Computed values

## ZnEt2 adsorbed on bare WC(0001), ending in W, undissociated, 1.14 molecules/nm²
rev-vdW-DF2 results
remark: at best metastable, as a reacted form is lower in r2SCAN+rVV10
shortest Zn_ads–W_surf bond distance: 2.60 angstrom